Computed values

HSE gives PdSc5Ge4 (P4/mmm, No. 123) a V/N of 18.7 Å³/atom. HSE06+D3 predicts that AsCl3 (R-3) (at 8 GPa) has a calculated E_g of 4.04 eV. N12 gives ordered ZnS0.75Se0.25 (P-4m2, No. 115) a ΔH_f of -0.73 eV per atom. r2SCAN+SOC predicts that VCsCl6 (R-3m, No. 166) has a ΔH_f of -1.50 eV per atom.